[r²SCAN+rVV10] a (001) superlattice of perovskite SrTiO3 and CaTiO3, 1 and 3 cation planes in turn, stress-free (remark: not checked against measurements): energy measured from the phase-separated perovskites 0.25 SrTiO₃ + 0.75 CaTiO₃ = 40.8 meV per formula unit